Computed values

Formula & Symmetry & Functional & Result \\
\hline
BaSrLi & I4mm & r²SCAN & formation energy 0.0 eV/atom \\
ScAcTeO$_6$ & P312, trigonal & MACE-MPA-0+D3(BJ) (machine-learned potential) & volume 15 Å³/atom \\
Zn$_2$Mg$_3$Te$_5$ & I$\bar{4}$m2, tetragonal & M05-2X & computed band gap 4.8 eV \\
AlZn$_2$NO$_2$ & Cmc2$_1$, orthorhombic & r2SCAN+rVV10 & computed smallest direct gap 2.269 eV \\